A surface Ir atom (bonded to 9 Ir, and to Br of the adsorbate; 1.2 Å below the adsorbate-free surface's top heavy atom; one of 2 alike) beside intact adsorbed TiBr4 on Ir(111)-(2×2) with 0.25 ML of O in fcc sites (surface coverage 0.98 nm⁻²) was studied in r2SCAN+rVV10 (remark: at best metastable, as a reacted form is lower; a bond of the surface opens), where its shortest Ir–Ir bond length equals 2.67 Å, its largest bonded Ir–Ir distance equals 2.76 Å and its Ir–Br(ads) bond length equals 2.53 Å.